CsIn3Br4 [Cmmm, No. 65] was studied in r²SCAN, where its density equals 4.189 g/cm³, its mean distance to the nearest neighbour equals 3.350 Å, its lattice constant a equals 9.618 Å, its lattice constant b equals 13.62 Å, its lattice constant c equals 4.825 Å and its mean distance from the Cs site to its 6 nearest neighbours equals 3.518 Å.